Computed values

| Formula | Symmetry | Case | Method | Result |
|---|---|---|---|---|
| RhPd2 | P-3m1 | neutral Pd vacancy, 27-atom cell | r²SCAN | D(E) averaged from about 0.4 eV below to about 0.4 eV above EF 1.602 states/eV per atom |
| Cu1 Hg1 Zr4 | P4/mmm, tetragonal | neutral V_Cu, 24-atom supercell | GGA-PBE | D(E) averaged from about 0.4 eV below to about 0.4 eV above EF 0.864 states/eV per atom |
| GdPd2P2 | I4/mmm | Ni substituting for Pd, 1 in 10 | GGA-PBE | D(E) averaged from about 0.4 eV below to about 0.4 eV above EF 0.536 states/eV per atom; electron spin polarization in an energy window around EF -38.34 %; net spin magnetization integrated over the cell 34.43 Bohr magnetons; maximum site-projected spin moment 6.891 Bohr magnetons |
| Ge1 Sn1 | Pmma, orthorhombic | In_Sn, 25% In-doped | r²SCAN | D(E) averaged from about 0.4 eV below to about 0.4 eV above EF 0.147 states/eV per atom |
| Al1 N5 Ti4 | R-3m, rhombohedral | O_N (site 1 of 3), 6.67% O-doped | vdW-DF-cx | D(E) averaged from about 0.4 eV below to about 0.4 eV above EF 0.334 states/eV per atom |
| Mo1 S4 Ti1 | P-6m2, hexagonal | neutral S_i, 24-atom supercell | LDA | D(E) averaged from about 0.4 eV below to about 0.4 eV above EF 0.225 states/eV per atom |
| AgSbTe2 (silver antimony telluride) | R-3m, rhombohedral | neutral Ag_Sb, 28-atom supercell | LDA | D(E) averaged from about 0.4 eV below to about 0.4 eV above EF 0.328 states/eV per atom |
| Ge2 Pd1 Pt3 Si2 | Pm, monoclinic | - | GGA-PBEsol | D(E) averaged from about 0.4 eV below to about 0.4 eV above EF 0.263 states/eV per atom; E_mix (ref. Pt2GeSi and Pd2GeSi, both Pm) -2.888 meV per atom |